DFT results

compound	symmetry	lab value	theory	formation energy [eV per atom]
ScCsSe<sub>2</sub>	P6<sub>3</sub>/mmc, no. 194	-	r2SCAN+rVV10	-1.87
BeNiFeSi	F-43m, no. 216	-	r²SCAN	-0.39
ScGe<sub>3</sub>Nb<sub>10</sub>S<sub>20</sub>	C2/m, no. 12	-	r²SCAN	-1.18
Ga<sub>2</sub>Be<sub>6</sub>Cd<sub>27</sub>S<sub>35</sub>	P1, no. 1	-	r2SCANh	-0.86
IrRh<sub>5</sub>Se<sub>8</sub>	P2/m, no. 10	-	r²SCAN	-0.46
ScAs	P6<sub>3</sub>/mmc, no. 194	ScAs (Fm-3m): formation enthalpy = -268 kJ/mol (298 K)	r²SCAN	-1.57
Co3FeNbTe4	Cm	-	r²SCAN	-0.16
Ta<sub>3</sub>TbO<sub>9</sub>	C2/m, no. 12	-	HSE	-3.11
ThCo<sub>2</sub>PrLaSrO<sub>8</sub>	P4bm, no. 100	-	HSE	-2.88
Nb<sub>8</sub>Ba<sub>5</sub>TlKO<sub>26</sub>	C2/m, no. 12	-	r²SCAN	-2.97
ZnTiO3	Fddd	ZnTiO3 (R-3): formation enthalpy = -309.1 kcal/mol (298 K)	HSE	-2.52
ZrCuO<sub>3</sub>	P2<sub>1</sub>/c, no. 14	-	r2SCAN+U+rVV10	-2.52
Be<sub>2</sub>SiC<sub>2</sub>	P4<sub>2</sub>/nmc, no. 137	-	r2SCAN+rVV10	-0.12
GaCuTeS	Cc, no. 9	-	r2SCAN+rVV10	-0.48
Al<sub>2</sub>Ir<sub>2</sub>RuSi	P4mm, no. 99	-	GGA-PBEsol	-0.81
Nd<sub>3</sub>Ge<sub>2</sub>Si<sub>4</sub>N<sub>11</sub>	P4bm, no. 100	-	r²SCAN	-1.21
AgTa<sub>3</sub>	C2/m, no. 12	-	r²SCAN	0.08
Rh<sub>2</sub>BiO<sub>3</sub>F<sub>3</sub>	P31m, no. 157	-	r2SCAN+rVV10	-1.50
PbSe<sub>2</sub>	I4/mcm, no. 140	-	r2SCAN+rVV10	-0.42
Tc<sub>2</sub>Nb<sub>2</sub>Sc	I4/mmm, no. 139	-	r²SCAN	-0.34
InNiO<sub>3</sub>	R3, no. 146	-	r²SCAN	-1.35
ScTlS<sub>2</sub>	P6<sub>3</sub>/mmc, no. 194	-	r²SCAN	-1.60
Zn<sub>2</sub>Sr<sub>4</sub>O	P4/nmm, no. 129	-	r²SCAN	-0.89
Co<sub>3</sub>CaAs<sub>8</sub>O<sub>16</sub>	P2, no. 3	-	r2SCAN+U	-1.50
ZrCr<sub>4</sub>N<sub>5</sub>	P6<sub>3</sub>/mmc, no. 194	-	r²SCAN	-1.03
Ni<sub>4</sub>EuLa	F-43m, no. 216	-	r²SCAN	-0.21
Sn(SO4)2	Pc	Sn(SO4)2 (phase not stated): formation enthalpy = -389.4 kcal/mol (298 K)	HSE	-1.36
La<sub>4</sub>Sb<sub>3</sub>N	I-42d, no. 122	-	r2SCAN+rVV10	-1.45
Ga5SbAs4	I-4	-	r2SCAN+rVV10	-0.38
ordered Sn<sub>0.75</sub>Ge<sub>0.25</sub>O<sub>2</sub>	P2<sub>1</sub>/c, no. 14	-	r²SCAN	-1.83
SnMgI<sub>4</sub>	Imma, no. 74	-	r²SCAN	-0.87
TaSrN<sub>2</sub>	R-3m, no. 166	-	r²SCAN	-1.21